Calculated properties

An O atom (bonded to 1 In and 2 Ga; 3.29 Å from the defect) at interstitial H (charge -1; as H on metal; nearest metals In at 1.8 Å, In at 2.1 Å, Zn at 2.6 Å, Ga at 3.1 Å and In at 3.2 Å) in amorphous oxide with a metal composition of In:Ga:Zn = 3:1:2 was studied in HSE06 on r2SCAN geometries (remark: such values missed their lab check; a learned potential made the glass; usually not the lowest form at this charge), where its oxygen-17 quadrupolar coupling C_Q equals 5.74 MHz.

Within transition-state theory on HSE06-D3(BJ)//r2SCAN+rVV10, the reaction NH3(g) + CH3* → NH2* + CH4(g) (exchange with a surface group; the molecule's H atom bonds to the surface group's C atom, and the rest of the molecule stays on the surface) at a surface In atom on H/InN(0001), with the reaction site excluded from the H coverage (θ_H = 0.75 ML, neighbouring In site occupied by H, cell area 1.30 nm²) (remark: not checked against measurements) is found to have a log10 of the number of barrier crossings per second per free site from the gas at 1 Torr, 550 °C of 2.9, a log10 of the number of barrier crossings per second per free site from the gas at 1 Torr, 700 °C of 2.8, a log10 of the rate constant in s⁻¹ from the adsorbed state at 400 °C of 2.5, a log10 of the rate constant in s⁻¹ from the adsorbed state at 550 °C of 4.3 and a log10 of the rate constant in s⁻¹ from the adsorbed state at 700 °C of 5.6.